Computed values

- TbH2O2Cl (No. 11): PBEsol (remark: not the ground state) magnetization M 1.00 μB per atom
- TlMoOCl4 (No. 5), 2D form, 1-layer: HSE12s magnetization M 0.14 μB per atom
- ThCr2Si2-type Co2LaP2, (101) face, 3.5 Å thick film: PBEsol magnetization M 0.12 μB per atom
- CoKCl3 (No. 194), (10-10) face, 17.7 Å thick film: PBEsol magnetization M 0.60 μB per atom
- Ti3Ir2CoIn2Al (Amm2): r2SCAN magnetization M 0.04 μB per atom
- GaRuCrV (No. 216), (110) face, 6.3 Å thick film: SCAN+rVV10 (remark: doubtful) magnetization M 0.56 μB per atom
- copper niobate (No. 2), (100) face, 10.9 Å thick film: r2SCAN+D3(BJ) (remark: not the ground state) magnetization M 0.11 μB per atom
- NiCo (No. 166), (10-11) face, 8.5 Å thick film: PBEsol magnetization M 1.17 μB per atom
- NiPuC2 (No. 38): PBEsol magnetization M 1.34 μB per atom
- Sr2CuFeO3S (P4/nmm), (100) surface, 5.8 Å film: HSE03 (remark: doubtful: a reported test of magnetic order or of stability may not show what is said of it) magnetization M 0.62 μB per atom
- Ni3Mn (No. 139): GAM magnetization M 1.35 μB per atom; vs observed: Ni0.75Mn0.25 (Pm-3m): saturation moment per atom = 1.02 μB (atomically ordered)
- NiCo3Mn4 (No. 139), (100) face, 6.0 Å thick film: HSE06 magnetization M 2.73 μB per atom
- RhNaF6 (No. 225): r2SCAN+rVV10 magnetization M 0.25 μB per atom
- CoFe3Mn (No. 8): r2SCAN magnetization M 2.69 μB per atom
- FeMnCaGe2 (No. 119), (100) face, 5.8 Å thick film: HSE12s magnetization M 1.22 μB per atom
- NiCsC2N2Br (No. 139): PBEsol+SOC magnetization M 0.14 μB per atom